Calculated properties

- BaPbAu2As2 in P-3m1, +1.6% biaxial strain in the (11-20) plane, other dimensions held: HSE DOS near E_F (about ±0.2 eV) 0.102 states/eV per atom
- CoAg in #166, FM spin arrangement: GGA-PBEsol formation enthalpy 0.4 eV atom⁻¹